LiBe2AlS4 (space group I-42m, No. 121) / r2SCAN / mass per unit volume: 2.24 g cm⁻³ / atomization energy per atom: 4.37 eV/atom
Ga5As5H5I2BrCl2 (space group Pmn21, No. 31) / r2SCAN with independent particles and HSE06's gap, at 589 nm / Δn at 589 nm (for hν < direct E_g): 0.330 / refractive index at 589 nm (for photon energies below the direct gap): 2.50